r²SCAN+rVV10 predicts that intermetallic K$_{4}$AgPbBi$_{2}$ [Pm] has a density of 5.04 g/cm³, a cohesive energy of 2.28 eV/atom and a states at Fermi level of 0.114 per eV per atom.

PBEsol gives LiYPd2P2 [P63/mmc] a density of 6.63 g/cm³ and a states at Fermi level of 0.39 per eV per atom.

Experimentally, AlRh (Pm-3m) has a density of 8.1 g/cm³ (X-ray). r2SCAN gives B2 AlRh a density of 8.17 g/cm³, a cohesive energy of 5.68 eV/atom and a states at Fermi level of 0.22 per eV per atom.

r2SCAN gives intermetallic MgNiGa$_{5}$ [P4/mmm] a density of 6.30 g/cm³, an energy above competing phases of 68 meV/atom, a cohesive energy of 3.09 eV/atom and a states at Fermi level of 0.30 per eV per atom.

r2SCAN predicts that Zr7TiO16 [P1] has a density of 5.78 g/cm³, an energy above competing phases of 35 meV/atom and a cohesive energy of 7.40 eV/atom.

r²SCAN+rVV10 gives the barium magnesium bismuth antimonide BaMgBiSb [P4/nmm] a density of 6.16 g/cm³, an energy above competing phases of 7 meV/atom, a cohesive energy of 3.25 eV/atom and a states at Fermi level of 0.16 per eV per atom.

r2SCAN gives B$_{2}$O$_{6}$RbV [Pna2$_{1}$] a density of 3.19 g/cm³, an energy above competing phases of 20 meV/atom and a cohesive energy of 6.00 eV/atom.

r²SCAN+rVV10 predicts that the lanthanum zirconium bismuth antimonide La$_{3}$ZrBi$_{2}$Sb$_{3}$ [P6$_{3}$/mcm] has a density of 8.14 g/cm³, an energy above competing phases of -20 meV/atom, a cohesive energy of 4.76 eV/atom and a states at Fermi level of 0.38 per eV per atom.

r2SCAN gives Ca$_{3}$Ge$_{3}$Lu$_{2}$O$_{12}$ garnet a density of 5.68 g/cm³, an energy above competing phases of -37 meV/atom and a cohesive energy of 5.95 eV/atom.

r2SCAN predicts that intermetallic Li$_{3}$PdPt$_{2}$ [P-3m1] has a density of 10.52 g/cm³, an energy above competing phases of 8 meV/atom, a cohesive energy of 3.92 eV/atom and a states at Fermi level of 0.29 per eV per atom.

r²SCAN+rVV10 predicts that the cesium strontium hydride CsSrH$_{3}$ [Pm-3m] has a density of 3.30 g/cm³, an energy above competing phases of 30 meV/atom and a cohesive energy of 2.45 eV/atom.

r2SCAN predicts that the lithium lanthanum sulfide LiLaS$_{2}$ [Fd-3m] has a density of 3.66 g/cm³, an energy above competing phases of 84 meV/atom and a cohesive energy of 4.92 eV/atom.

r2SCAN gives tetragonal NiZn a density of 8.91 g/cm³, an energy above competing phases of -51 meV/atom, a cohesive energy of 3.32 eV/atom and a states at Fermi level of 0.27 per eV per atom.

Measurements on H2O (Cmc21) find a density of 0.92 g/cm³ (ice XI (orthorhombic)). Measurements on H2O (ice, P63/mmc) find a cohesive energy of 977.22 kJ/mol (270 K, enthalpy of atomisation from thermochemical data). r2SCAN gives H$_{2}$O [Cmc2$_{1}$] a density of 0.98 g/cm³, an energy above competing phases of -351 meV/atom and a cohesive energy of 3.55 eV/atom.

Experimentally, SeSn (Pnma) has a density of 6.179 g/cm³. vdW-DF-cx gives orthorhombic SeSn [Pnma] a density of 6.26 g/cm³ and an energy above competing phases of -88 meV/atom.

r2SCAN gives intermetallic MoTc [Pm-3m] a density of 10.73 g/cm³, an energy above competing phases of 70 meV/atom, a cohesive energy of 5.87 eV/atom and a states at Fermi level of 1.09 per eV per atom.

r2SCAN gives the lithium dysprosium titanium oxide LiDyTi$_{2}$O$_{6}$ [Pmc2$_{1}$] a density of 5.55 g/cm³ and an energy above competing phases of -10 meV/atom.

r2SCAN predicts that Li5Sn [P6/mmm] has a density of 2.33 g/cm³, an energy above competing phases of 29 meV/atom, a cohesive energy of 2.17 eV/atom and a states at Fermi level of 0.42 per eV per atom.

r2SCAN gives ZrTe [P-6m2] a density of 7.49 g/cm³, an energy above competing phases of -25 meV/atom, a cohesive energy of 5.02 eV/atom and a states at Fermi level of 0.12 per eV per atom.

PBEsol predicts that the calcium rhodium hydride CaRhH$_{3}$ [Pm-3m] has a density of 5.13 g/cm³ and a states at Fermi level of 0.17 per eV per atom.

r2SCAN predicts that LaB3N4 [P-6m2] has a density of 4.20 g/cm³ and a cohesive energy of 6.53 eV/atom.

r²SCAN+rVV10 predicts that Cl$_{2}$Pb$_{4}$Se$_{3}$ [P-3m1] has a density of 7.11 g/cm³, an energy above competing phases of 40 meV/atom and a cohesive energy of 3.46 eV/atom.

r2SCAN gives the thallium lanthanum cadmium selenide TlLaCdSe$_{3}$ [R3m] a density of 6.12 g/cm³, an energy above competing phases of 28 meV/atom and a cohesive energy of 3.78 eV/atom.

r2SCAN predicts that cubic TmNi4In [F-43m, cubic] has a density of 10.33 g/cm³, an energy above competing phases of -44 meV/atom and a states at Fermi level of 0.74 per eV per atom.

r²SCAN+rVV10 gives B$_{2}$KO$_{6}$P [Pna2$_{1}$] a density of 2.39 g/cm³, an energy above competing phases of 54 meV/atom and a cohesive energy of 5.93 eV/atom.

r²SCAN+rVV10 predicts that Cl$_{4}$ORb$_{2}$Ti [P4mm] has a density of 2.89 g/cm³, an energy above competing phases of 38 meV/atom and a cohesive energy of 4.23 eV/atom.

r2SCAN gives CFLa$_{2}$ [R-3m] a density of 5.74 g/cm³, an energy above competing phases of 22 meV/atom, a cohesive energy of 5.74 eV/atom and a states at Fermi level of 0.39 per eV per atom.

r2SCAN gives B$_{2}$C$_{2}$LiSc [Imm2] a density of 3.22 g/cm³, an energy above competing phases of 75 meV/atom, a cohesive energy of 6.04 eV/atom and a states at Fermi level of 0.15 per eV per atom.

r²SCAN+rVV10 gives the yttrium aluminum carbide Y$_{3}$AlC$_{3}$ [Pmma] a density of 4.39 g/cm³, an energy above competing phases of -10 meV/atom, a cohesive energy of 6.23 eV/atom and a states at Fermi level of 0.29 per eV per atom.

r2SCAN predicts that intermetallic AcCuPb [P6$_{3}$/mmc] has a density of 9.77 g/cm³, an energy above competing phases of 8 meV/atom, a cohesive energy of 3.91 eV/atom and a states at Fermi level of 0.13 per eV per atom.

r2SCAN predicts that the titanium palladium antimonide Ti$_{4}$PdSb [I422] has a density of 6.43 g/cm³, a cohesive energy of 4.56 eV/atom and a states at Fermi level of 0.693 per eV per atom.

r2SCAN predicts that MoGaGe [I4mm] has a density of 8.72 g/cm³, an energy above competing phases of 121 meV/atom, a cohesive energy of 4.16 eV/atom and a states at Fermi level of 0.56 per eV per atom.